Simulation summary

orthorhombic Ba2Au3Ge5 (space group Ibam, No. 72), metal: Na | r²SCAN | lower limit of the electrochemical stability window vs. Na 0.64 V | theoretical Na capacity of the first reduction plateau 44 mAh/g